Calculated properties

1. a-Al2O3 with a surface OH coverage of 7.2 per nm², reaction C2H6ClOSi* + H* → C2H7ClOSi at a full inhibitor layer of dichlorodimethylsilane (bound by SiMe2Cl2 + H* → SiC2H6Cl* + HCl; 3.6 per nm²), slab cell with a surface area of 1.11 nm²: transition-state theory on r²SCAN+rVV10 (remark: this method missed its lab check on layers' densities and losses; one patch of a glass that a learned potential made; the loss may only thin the layer; the slab has a lower form) log10 of the site-normalized net reaction rate in s⁻¹ at 150 °C, with competing channels neglected 3.7, log10 of the site-normalized net reaction rate in s⁻¹ at 250 °C, with competing channels neglected 6.5, log10 of the site-normalized net reaction rate in s⁻¹ at 350 °C, with competing channels neglected 7.9, log10 of the site-normalized net reaction rate in s⁻¹ at 450 °C, with competing channels neglected 8.7
2. wurtzite GaN with 16.7% Y on the cation sublattice, (0001) film, in-plane biaxial strain +3%, a single quasi-random Ga40Y8N48 configuration: r²SCAN+rVV10 (remark: not checked against measurements) squared thickness-mode coupling factor k_t² 10.3 %
3. amorphous phase of In-Ga-Zn-O with 2:1:3 cation stoichiometry, Zn atom (neighbours O at 1.89, 1.90, 1.98 and 2.16 Å; nearest metal Zn at 3.00 Å), quenched structure 1, no defects: DFT (r2SCAN) (remark: not checked against measurements; a learned potential made the glass) initial-state chemical shift of the Zn 1s binding energy from its mean in the defect-free film -0.09 eV
4. clean monoclinic HfO2(001), ordered monolayer of the thiol C10H5F17S (R-SH → RS* + H*, R = 1H,1H,2H,2H-perfluorodecyl, H* on a surface anion), coverage 2.53 molecules nm⁻², 2 per surface cell: rev-vdW-DF2 (remark: not checked against measurements) SAM formation energy per molecule vs the unfunctionalized surface and gas-phase precursor (negative if exothermic) -2.30 eV, area-normalized reaction energy with respect to the uncoated substrate and the vapor (negative values favorable) -5.8 eV/nm²
5. InGaZnO4 in the amorphous phase, In atom (neighbours O at 2.05, 2.12, 2.16, 2.29 and 2.44 Å; nearest metal Ga at 2.98 Å; 2.03 Å from the defect) with the most spin in its sphere at an O vacancy (charge +1; the missing O was bonded to 2 In and 2 Ga; nearest metals In at 2.0 Å, Ga at 2.1 Å, Ga at 2.3 Å, In at 2.6 Å and Zn at 2.9 Å): DFT (r2SCAN) (remark: a learned potential made the glass; it may ionize in a larger cell; this form is never the stable one in HSE06) s-orbital spin population in the atom's PAW sphere 0.059 electrons, p-electron spin moment of the atom within its PAW sphere 0.041 electrons, d contribution to the atomic spin moment inside the PAW sphere 0.011 electrons
6. reaction RhCl(CO)(g) → Rh(CO)(g) + Cl(g): ωB97M-V//ωB97X-D3(BJ) (remark: not checked against measurements; a ground state's spin is unsure) energy required to break the bond at T = 0 K 3.28 eV
7. RuO4 adsorbed on Si(111), with one H on each top Si atom, coverage 0.87 per nm², intact: r²SCAN+rVV10 (remark: at best metastable, as a reacted form is lower in r2SCAN+rVV10; a bond of the surface opens; some Bader basins are ill defined) Q_Bader(adsorbate), net -1.71 e
8. bond cleavage in Ta(NH)Cl2* yielding Ta(NH)Cl* + Cl* on ε-TaN(10-11) terminated by N atoms: optB88-vdW//rev-vdW-DF2 (remark: the same calculation in rev-vdW-DF2 missed its lab check; the barrier may be far too high, as the path may not begin at the reactant's lowest pose) forward barrier Ea,fwd, referenced to the adsorbed reactant 0.67 eV
9. monoclinic Ga2O3, complex formed by interstitial H and interstitial H, charge 0, atom: O with 3 Ga at 1.83 to 1.94 Å, 1.9 Å from the defect: HSE06 ΔSCF on r²SCAN geometries (remark: such values missed their lab check) O 1s core-level shift relative to the same site in the perfect crystal -0.11 eV, ΔEB(O 1s) relative to the perfect-crystal O site average -0.34 eV
10. B3 AlP, C dopant on a P site, dopant-favourable growth limit, (Δμ_C, Δμ_P) = (0, -1.11) eV with respect to the elements: r²SCAN with HSE06 band edges (remark: not checked against measurements) formation energy in the -1 charge state with the Fermi level at the valence band maximum 2.32 eV, defect formation energy E^f for a mid-gap Fermi level 1.18 eV
11. aqueous reaction Si(NHSiH3)2(NH2)-NHSiH3 + HF2⁻ (Si–N scission, SiN_x cluster model), 3 additional explicit H₂O, etchant at 1 mol L⁻¹, associative reaction path: ωB97M-V/C-PCM//B3LYP-D4 (remark: this method missed its lab check) ΔG(separated reactants → reactant complex) at 25 °C 31.4 kJ mol⁻¹, free energy of the Si–F bond-forming transition state TS1 relative to the isolated reactants at 25 °C 51.0 kJ mol⁻¹, Gibbs free energy at 25 °C of adduct intermediate Int1 referenced to the infinitely separated reactants -18.4 kJ mol⁻¹, free energy at 25 °C of the second activated complex (2 hydrogen transfers) relative to the sum of the individual reactant free energies 56.5 kJ mol⁻¹, second-intermediate free energy referenced to the free reactants (adduct, 25 °C) 56.0 kJ mol⁻¹, Gibbs energy of the third reaction intermediate (adduct) minus the summed Gibbs energies of the individual reactants at 25 °C 27.0 kJ mol⁻¹
12. the gas-phase dissociative ionization e⁻ + TiCl2(NEt2) → TiCl(NEt2)⁺ + Cl + 2 e⁻: ωB97M-V//ωB97X-D3(BJ) (remark: not checked against measurements) thermodynamic energy threshold E_thr at 0 K 11.07 eV
13. amorphous In-Ga-Zn oxide (In:Ga:Zn = 5:1:3), O atom (of a hydroxyl; neighbours Zn at 1.96 Å (which has 4 O), In at 2.20 Å (6 O), In at 2.63 Å (6 O); H at 0.997 Å; 1.0 Å from the defect) at interstitial H (charge +1; as a hydroxyl; nearest metals Zn at 2.4 Å, In at 2.5 Å, In at 2.8 Å, In at 3.0 Å and In at 3.1 Å): LAK ΔSCF on r²SCAN geometries (remark: a learned potential made the glass; without the cell's charged background, about 0.2 eV higher per unit of positive charge) O 1s XPS binding energy shift vs. the mean over O atoms in the defect-free film 1.06 eV
14. β-Si3N4(0001) with 6.0 NH2 and 6.0 NH per nm², Si atom (in Cl2HSi; bonded to H and 2 Cl, and to N of the surface) of the adsorbed product of the step N-H* + SiHCl3 → N-SiHCl2* + HCl, coverage 0.67 per nm²: r²SCAN ΔSCF on r²SCAN+rVV10 geometries (remark: not checked against measurements; the product may have lower forms) ΔEb(Si 2p3/2) relative to the Si site with bonds to H and 3 Cl in an isolated SiHCl3 molecule -2.88 eV, initial-state part of the Si 2p3/2 shift (relative to Si bonded to H and 3 Cl in gaseous SiHCl3) -1.79 eV, final-state (screening) part of the Si 2p3/2 shift (relative to Si bonded to H and 3 Cl in gaseous SiHCl3) -1.09 eV
15. Hf0.5Zr0.5O2 (polar orthorhombic Pca2₁) doped with Nd on 12.5% of the cation sublattice and charge-balanced by vacancies on 3.12% of O sites, 0 GPa, Hf14Zr14Nd4O62 quasirandom supercell, single configuration, single domain, 1-axis on the long axis, 3-axis on the polarization vector as defined from cubic fluorite: r²SCAN+rVV10 clamped-ion piezoelectric stress constant e33 0.51 C m⁻², internal-strain contribution to the piezoelectric constant e33 -1.54 C m⁻², C33 (clamped-ion) 412 GPa
16. InAs (#216), interstitial Li at the antiphase boundary on (110), laterally displaced from the ideal structure, net charge +1 e (e > 0): DFT (r2SCAN) (remark: not checked against measurements) minimum segregation energy over the fault sites (E_seg < 0 when bound) 0.148 eV, segregation energy at the lowest-energy site near the fault (negative = bound) -0.030 eV
17. 1,3-cyclohexadiene on the Ir(111) surface, chd: 1,3-cyclohexadiene: detailed balance with unit sticking on RPBE//rev-vdW-DF2 (remark: the same calculation in rev-vdW-DF2 missed its lab check on binding energies) log₁₀ of the desorption rate coefficient in s⁻¹ at 200 °C 10.5, log₁₀ of the desorption rate coefficient in s⁻¹ at 300 °C 11.9, log₁₀ of the desorption rate coefficient in s⁻¹ at 400 °C 12.9
18. free-standing (010) slab of polar orthorhombic (Pca21) Hf0.5Zr0.5O2 with 8 cation layers, spontaneous polarization along c, Hf/Zr/Hf/Zr plane sequence, top and bottom surfaces each with 2 H2O added per 27 Å²: LDA on r²SCAN+rVV10 geometries (remark: not checked against measurements; sensitive to the arrangement of H) absolute vacuum-level difference between the two surfaces 0.00 eV
19. sinoite (Si2N2O), complex formed by an O antisite on the N site and a vacancy on the Si sublattice, minimum-energy configuration at every charge state: DFT (r2SCAN) (remark: not checked against measurements) lowest of the three principal elastic dipole components, charge -1, Fermi level pinned to the VBM (positive = lattice dilation) -27.6 eV, intermediate principal value of the elastic dipole tensor (positive = expansive) for charge state -1, Fermi level at the VBM 1.8 eV, largest elastic dipole eigenvalue at charge -1, Fermi energy at the valence-band maximum (positive if the lattice expands) 4.3 eV
20. surface dissociation step SiHI2* + * → SiI2* + H* on Ni/Si-terminated NiSi(111): optB88-vdW//rev-vdW-DF2 (remark: the same calculation in rev-vdW-DF2 missed its lab check; the surface itself rearranges; no saddle, as the path falls straight to the products) activation energy along the proposed path, from the adsorbed reactant 0.39 eV
21. clean bixbyite In2O3(111), reaction In* + SiF4(g) → [1 Si in In's place, with 1 F adsorbed]* + InF3(g) at a top In atom (originally bonded to 5 O), A = 1.78 nm² per surface cell: ωB97M-V//r²SCAN+rVV10 (remark: not checked against measurements) reaction energy for the conversion step 2.60 eV
22. reaction Co(EtCp)2(g) + 2 SiH3CH3(g) → CoSi2(s) + 2 cyclo[C(CHCH3)CHCHCHCH](g) + C2H4(g) + 5 H2(g): rev-vdW-DF2 (remark: this method missed its lab check, putting depositions too far uphill) electronic energy of reaction 2.09 eV, reaction Gibbs energy at 200 °C with all gaseous species at partial pressures of 1 bar -1.44 eV, reaction Gibbs energy at 300 °C with all gaseous species at partial pressures of 1 bar -2.06 eV, reaction Gibbs energy at 400 °C with all gaseous species at partial pressures of 1 bar -2.68 eV
23. Au (#225): DFT (r2SCAN) (remark: not checked against measurements) AFS (sum of spin-up and spin-down) 35.9 Å⁻², vF (Fermi-surface average) 14.5 ×10⁵ m/s, electronic density of states at the Fermi energy, N(EF) 0.269 states/(eV atom)
24. gaseous Ga(OSiH3)⁺, doublet, cation of: (siloxo)gallium: ωB97X-D3(BJ) Ga–O interatomic distance 1.726 Å
25. ionizing collision of an electron with a free Hf(O)H molecule producing HfH + O⁺ + 2e: B2GP-PLYP-D3(BJ)//ωB97X-D3(BJ) (remark: not checked against measurements) thermodynamic energy threshold E_thr at 0 K 21.60 eV
26. gaseous SnCl2(OEt), name: dichloro(ethoxo)tin: binary-encounter-Bethe (BEB) theory on Hartree-Fock orbitals with an ωB97M-V threshold (remark: not checked against measurements) maximum total ionisation cross section by electron impact 15.9 Å², electron ionization (EI) cross-section peak energy 74 eV
27. ZrPtGa (#189), geometry optimized at the r²SCAN level: LAK vF (Fermi-surface average) 6.14 ×10⁵ m/s
28. SiF2(CH3)2* on W(110): detailed balance with unit sticking on optB88-vdW//rev-vdW-DF2 (remark: the same calculation in rev-vdW-DF2 missed its lab check on binding energies) log₁₀ of the desorption rate coefficient in s⁻¹ at 200 °C 11.0, log₁₀ of the desorption rate coefficient in s⁻¹ at 300 °C 11.8, log₁₀ of the desorption rate coefficient in s⁻¹ at 400 °C 12.3
29. H-elimination step cyclo[CCH(O)CH2CH2CCHCH2CH2]* → cyclo[CCH(O)CH2CH2CCHCH2CH]* + H* on an Rh(211) slab: harmonic transition-state theory on r²SCAN+rVV10//rev-vdW-DF2 (remark: the same calculation in rev-vdW-DF2 missed its lab check on barriers; the slab's lower magnetic state isn't used) log10(k1/s⁻¹), forward step, T = 200 °C 11.6, log10(k1/s⁻¹), forward step, T = 300 °C 11.9, log10(k1/s⁻¹), forward step, T = 400 °C 12.1, log10 of the reverse rate constant in s⁻¹ at 300 °C, per site at unit coverages 5.7
30. missing O atom near the interface of amorphous Al2O3 with amorphous In3GaZn2O8, 1.3 Å deep in a-Al2O3, measured from interface 1: HISS (remark: one site in one model; one charge is only metastable; the same calculation in HSE06 missed its lab check) thermodynamic transition level ε(+1/0) relative to the valence band maximum of amorphous In3GaZn2O8 3.37 eV
31. a 2-atom Cu cluster on monolayer MoTe2, lowest flat-lying form: r²SCAN+rVV10 minimum Cu-Cu interatomic distance in the cluster 2.31 Å, shortest interatomic distance to Te in the surface 2.51 Å, net Bader charge of the cluster 0.11 e, μ_spin(cluster), Hirshfeld 0.0 Bohr magnetons, cluster–support adhesion energy, E_adh (gas-phase cluster fixed in the adsorbed geometry as reference, positive for binding) 1.85 eV
32. amorphous SiO2, reaction Si-O + HCl → Si-Cl + H-O of one molecule with one Si-O bond, at one 1.62 Å bond picked as typical, with the attacked Si bonded to 4 O, and the leaving O to 2 Si at an angle of 140° to the bond, in the product: r²SCAN+rVV10 (remark: a learned potential made the glass; the attacked bond doesn't fully break) Si(attacked)–O(leaving) distance 1.89 Å, distance from the molecule-derived Cl to the attacked Si site 2.20 Å, distance between the attacking molecule's chlorine and the transferring hydrogen 3.63 Å, internuclear distance r from the migrating H to the leaving-group O 0.98 Å